| Crystal | Case | Functional | Remark | Result |
|---|---|---|---|---|
| pair of neutral B and Mo atoms in vacuum | lowest electronic state found, head-on collision, by centre-of-mass energy | scalar-relativistic MP2 | not checked against measurements | closest-approach distance at 1000 eV 0.3789 angstrom; closest-approach distance at 3000 eV 0.2359 angstrom |
| an isolated pair of neutral F and As atoms | lowest electronic state found, head-on collision, by centre-of-mass energy | scalar-relativistic PBE0 | not checked against measurements | closest-approach distance at 1 eV 1.331 angstrom; closest-approach distance at 3 eV 1.285 angstrom; closest-approach distance at 10 eV 1.181 angstrom; closest-approach distance at 30 eV 1.035 angstrom; closest-approach distance at 100 eV 0.836 angstrom; closest-approach distance at 300 eV 0.626 angstrom |
| pair of neutral O and Na atoms in vacuum | lowest electronic state found, head-on collision, by centre-of-mass energy | scalar-relativistic Hartree-Fock | not checked against measurements | closest-approach distance at 1 eV 1.538 angstrom; closest-approach distance at 3 eV 1.415 angstrom; closest-approach distance at 10 eV 1.214 angstrom; closest-approach distance at 30 eV 0.923 angstrom; closest-approach distance at 100 eV 0.652 angstrom; closest-approach distance at 300 eV 0.4666 angstrom |
| pair of neutral Ta and Pt atoms in vacuum | lowest electronic state found, head-on collision, by centre-of-mass energy | scalar-relativistic PBE0 | not checked against measurements | closest-approach distance at 300 eV 0.993 angstrom; closest-approach distance at 1000 eV 0.765 angstrom; closest-approach distance at 3000 eV 0.582 angstrom |
| pair of neutral Co and Br atoms in vacuum | lowest electronic state found, head-on collision, by centre-of-mass energy | scalar-relativistic ωB97M-V | not checked against measurements | closest-approach distance at 1 eV 1.688 angstrom; closest-approach distance at 3 eV 1.617 angstrom; closest-approach distance at 10 eV 1.462 angstrom; closest-approach distance at 30 eV 1.255 angstrom; closest-approach distance at 100 eV 1.006 angstrom; closest-approach distance at 300 eV 0.794 angstrom |
| an isolated pair of neutral Ti and Ba atoms | lowest electronic state found, head-on collision, by centre-of-mass energy | scalar-relativistic PBE0 | not checked against measurements | closest-approach distance at 1000 eV 0.613 angstrom; closest-approach distance at 3000 eV 0.4331 angstrom |
| pair of neutral Y and Au atoms in vacuum | lowest electronic state found, head-on collision, by centre-of-mass energy | scalar-relativistic Hartree-Fock | not checked against measurements | closest-approach distance at 1000 eV 0.723 angstrom; closest-approach distance at 3000 eV 0.527 angstrom |
| pair of neutral Li and B atoms in vacuum | lowest electronic state found, head-on collision, by centre-of-mass energy | scalar-relativistic Hartree-Fock | not checked against measurements | closest-approach distance at 1000 eV 0.1213 angstrom; closest-approach distance at 3000 eV 0.0539 angstrom |